ωB97M-V//ωB97X-D3(BJ) gives the gas-phase ligand exchange WCl6 + AlH3 → WHCl5 + AlH2Cl (remark: not checked against measurements) a molar reaction enthalpy Δ_rH at T = 298 K of -96.0 kJ mol⁻¹, a Gibbs free energy change for the reaction at 100 °C and 1 bar of -113.5 kJ mol⁻¹, a Gibbs free energy change for the reaction at 200 °C and 1 bar of -118.3 kJ mol⁻¹, a Gibbs free energy change for the reaction at 300 °C and 1 bar of -123.0 kJ mol⁻¹ and a Gibbs free energy change for the reaction at 400 °C and 1 bar of -127.7 kJ mol⁻¹. LDA on r2SCAN+rVV10 geometries predicts that an unsupported 8-cation-layer Hf0.5Zr0.5O2 (112) slab cleaved from the tetragonal P42/nmc phase (indices defined for lattice constants 3.6, 3.6, 5.2 Å, hafnium and zirconium occupying alternate planes, double-sided adsorption with 3 H2O per side in a 37 Å² cell) (remark: the same calculation in r2SCAN+rVV10 missed its lab check; it may have no barrier to the lower form; rough, as the bare film leaves this phase; only metastable) has a [E(slab + n H2O) − E(bare slab) − n E(H2O)]/n of -1.638 eV. optB88-vdW//r2SCAN+rVV10 predicts that the reaction O-H* + SnCl4 → O-SnCl3* + HCl on methylated a-SiO2 representing SiOCH, with surface densities of 2.8 nm⁻² for Si-CH3 and 1.4 nm⁻² for OH (1.45 nm² of surface per supercell) (remark: not checked against measurements; one patch of a glass that a learned potential made; the slab may have a lower form) has a ΔE_r for forming the adsorbed products from the non-interacting reactants of -0.19 eV, an overall reaction energy, separated reactants to separated products of 0.19 eV and a desorption energy E_des of the gas-phase product of 0.39 eV. rev-vdW-DF2 gives on Ru(10-15), the step Ru(cyclo-CCHCHCHCH)(a) → Ru(a) + cyclo-CCHCHCHCH(a) a ruthenium-carbon distance in the activated complex (bond being broken) of 2.51 angstrom, an absolute value of the transition-state imaginary frequency, frozen slab of 117 cm⁻¹, a Q_ads^TS (Bader, net) of -0.42 e and a zero-point energy correction to the forward activation energy of 0.00 eV. DFT-r2SCAN predicts that a Be-site vacancy in wurtzite beryllium oxide [P6_3mc] (defect charge of -2) has a ⟨q_Bader⟩ over 4 O atoms at 1.8 Å from the defect centre of -1.69 e, a ⟨q_Bader⟩ over 11 Be atoms at 2.6 Å from the defect centre of 1.72 e and a Be Bader charge (one atom, 2.7 Å from the defect center) of 1.72 e. ωB97M-V/SMD//B3LYP-D4 with no outer waters predicts that the aqueous equilibrium [Mg(H2O)6]²⁺ + NH3 ⇌ [Mg(NH3)(H2O)5]²⁺ + H2O (remark: this method missed its lab check; the method's mean absolute error on like measurements is 8.1 log units) has a common logarithm of the equilibrium binding constant at 25 °C of 1.7 and a ΔG°_rxn(25 °C) of -9.9 kJ mol⁻¹. DFT-r2SCAN predicts that an O atom (bonded to 2 In and 1 Zn; 3.58 Å from the defect) at interstitial H (charge -1; as a hydroxyl; nearest metals Ga at 2.3 Å, Ga at 2.8 Å, In at 2.9 Å, Zn at 2.9 Å and In at 3.3 Å) in non-crystalline In–Ga–Zn oxide with [In]:[Ga]:[Zn] = 2:2:1 (remark: not checked against measurements; a learned potential made the glass; metals trap two of the electrons, and in HSE06 such forms are almost never as stable as charge +1; includes a lasting rearrangement of the glass; without the cell's charged background, about 0.2 eV higher per unit of positive charge; with the core hole its sign may differ) has a ΔE_B(O 1s, initial state) with respect to the pristine-film O average of -0.66 eV and an initial-state oxygen 1s core-electron binding energy minus that of the same atom without the defect of -0.55 eV. rev-vdW-DF2 predicts that the reaction Al(CH3CH(CH2)CH3)* → Al* + CH3CH(CH2)CH3* on Al/Co-terminated CoAl(110) (remark: this method missed its lab check) has an E_a from the adsorbed reactant of 1.30 eV. rev-vdW-DF2 gives the elementary step CHCOH* + * → CHCO* + H* on Co(0001) (remark: not checked against measurements) a reaction energy for separately adsorbed reactants and products of -0.28 eV. ωB97M-V//ωB97X-D3(BJ) gives the product complex of the gas-phase reaction Al(CH3CH(CH3)O)(CH3)2 + Si(OOH)(OSiH3)3 → Al(OOSi(OSiH3)3)(CH3)2 + CH3CH(CH3)OH (singlet; second reactant: a molecular model of a hydroperoxide; surface modeled: silica) (remark: not checked against measurements) a relative enthalpy ΔH at 298 K (isolated reactants taken as zero) of -131.4 kJ mol⁻¹. PBEsol on r2SCAN geometries gives one impact of a neutral 50 eV Ar atom on MoS2 monolayer (incident along the normal, aimed at a point 0.1 Å from the highest atom, which is S, on a line that passes 0.10 Å from S at the top and 1.73 Å from Mo 1.6 Å below the top, slab at 0 K, at the moment of the greatest force on the projectile) (remark: not checked against measurements; one trajectory, not a mean) a potential energy referenced to the undisturbed surface and a distant projectile of 22.68 eV. rev-vdW-DF2//r2SCAN+rVV10 predicts that dicarbonyl(methylcyclopentadienyl)(nitrosyl)molybdenum adsorbed on AlN(0001) with every outermost Al atom capped, 75% by NH2 and 25% by NH3 (1.00 nm² of surface per supercell) (remark: not checked against measurements; the polar slab has an unscreened field) has an adsorption energy for molecular (undissociated) adsorption, negative if favourable of -0.59 eV. harmonic transition-state theory on RPBE//rev-vdW-DF2 predicts that the surface step N2H4* + F* → NH2NH* + HF* on an Ir(111) slab carrying 11.6 preadsorbed F atoms per nm² (slab area 1.03 × 10⁻¹⁴ cm² per cell) (remark: a lower minimum lies just before the saddle; may be too fast, as any rise to the separated fragments isn't counted) has a lg(k_f/s⁻¹) at 200 °C, site-normalised, unit coverages of 6.6, a lg(k_f/s⁻¹) at 300 °C, site-normalised, unit coverages of 7.8 and a lg(k_f/s⁻¹) at 400 °C, site-normalised, unit coverages of 8.6. PBEsol ΔSCF on r2SCAN+rVV10 geometries predicts that a surface O atom (bonded to H and Si, and to Hf of the adsorbate; 0.1 Å below the adsorbate-free surface's top heavy atom; one of 2 alike) beside the adsorbed product of the step O-H* + HfCl4 → O-HfCl3* + HCl on silicon (111) surface with one OH bonded to every outermost atom (θ = 0.87 nm⁻²) (remark: its lab check passed, but had no case like this; an idealized termination; the product may have lower forms) has an E_B(O 1s) (adsorbate-free surface E_vac = 0, calibrated to one experimental line) of 537.10 eV. r2SCAN+rVV10//rev-vdW-DF2 gives the reaction H2* → 2 H* on Mo(110) precovered with 8.9 Cl per nm² (1.12 nm² cell) (remark: not checked against measurements; the layer rearranges into a higher form than its reference, and a lower one may exist) a reaction energy for separately adsorbed reactants and products of -0.59 eV. r2SCAN ΔSCF on r2SCAN+rVV10 geometries gives a C atom (bonded to 2 H, O and C) of intact adsorbed BuOH on amorphous HfO2 surface at a coverage of 6.7 OH per nm² (θ = 0.84 nm⁻²) (remark: not checked against measurements; one small patch, and a learned potential made the glass) a core-level C 1s binding-energy shift (relative to C bonded to 2 H, O and C in gaseous BuOH) of -0.73 eV, an initial-state part of the C 1s shift (relative to C bonded to 2 H, O and C in gaseous BuOH) of 0.48 eV and a final-state (screening) part of the C 1s shift (relative to C bonded to 2 H, O and C in gaseous BuOH) of -1.21 eV.